Computed values

Within DFT-r2SCAN, tetragonal La-4310 (remark: the magnetic order is undecided) is found to have a magnetic moment per atom of 0.05 μB/atom.
Ga6Fe6Li (Immm) was studied in DFT-r2SCAN, where its magnetic moment per atom equals 0.00 μB/atom.
half-Heusler FeTiSb was studied in DFT-r2SCAN, where its magnetic moment per atom equals 0.33 μB/atom.
Within HSEsol, ordered Mg0.25Zn0.75Te (I-42m) is found to have a magnetic moment per atom of 0.00 μB/atom.
Within DFT-r2SCAN, NbHf3O (Pm-3m) is found to have a magnetic moment per atom of 0.00 μB/atom.
Within DFT-PBEsol, Bi2OsTi4 (I4/mcm) is found to have a magnetic moment per atom of 0.00 μB/atom.
Mg15MoSi16O48 (Cm) was studied in DFT-r2SCAN, where its magnetic moment per atom equals 0.00 μB/atom.
neodymium diselenide (NdSe2) (P21/c) was studied in r2SCAN+rVV10 (remark: 4f moments left out), where its magnetic moment per atom equals 0.00 μB/atom.